## bare β-Si3N4(10-10), Si atom (in SiH3; bonded to 3 H, and to N of the surface) of reacted SiH4 (split into SiH3 (on N) and H (on Si)), coverage 0.76 per nm²
PBEsol ΔSCF on r2SCAN+rVV10 geometries results
remark: its lab check passed, but had no case like this; other products may be lower
Si 2p3/2 BE (vs. E_vac of the adsorbate-free surface, one-point calibration to experiment): 106.44 eV
Si 2p3/2 core-level shift with respect to the substrate line: -0.83 eV

## bare silicon (111) in the adatom and rest-atom (2×2) reconstruction, surface Si atom (bonded to 3 Si, and to Br of the adsorbate; 0.2 Å above the adsorbate-free surface's top heavy atom) beside reacted HBr (split into Br (on Si) and H (on Si)), coverage 0.65 per nm²
PBEsol ΔSCF on r2SCAN+rVV10 geometries results
remark: its lab check passed, but had no case like this; the real surface's full reconstruction is left out; other products may be lower
Si 2p3/2 BE (vs. E_vac of the adsorbate-free surface, one-point calibration to experiment): 105.06 eV
Si 2p3/2 core-level shift with respect to the substrate line: 0.83 eV

## Si0.5Ge0.5(100)-(2×1) slab whose dimer atoms each carry one H, surface Si atom (bonded to Si and 2 Ge, and to Ti of the adsorbate; 0.1 Å above the adsorbate-free surface's top heavy atom) beside the adsorbed product of the step Si-H* + Ti(NMe2)4 → Si-Ti(NMe2)3* + HNMe2, coverage 0.82 per nm²
PBEsol ΔSCF on r2SCAN+rVV10 geometries results
remark: its lab check passed, but had no case like this; one random arrangement of the alloy; the product may have lower forms
Si 2p3/2 BE (vs. E_vac of the adsorbate-free surface, one-point calibration to experiment): 103.72 eV
Si 2p3/2 core-level shift with respect to the substrate line: -0.36 eV

## bare (11-20) face of 4H-SiC, surface Si atom (bonded to 3 C, and to O of the adsorbate; 0.1 Å below the adsorbate-free surface's top heavy atom; one of 3 alike) beside adsorbed atomic O, coverage 0.93 per nm²
PBEsol ΔSCF on r2SCAN+rVV10 geometries results
remark: a bond of the surface opens
Si 2p3/2 BE (vs. E_vac of the adsorbate-free surface, one-point calibration to experiment): 106.10 eV
Si 2p3/2 core-level shift with respect to the substrate line: 0.53 eV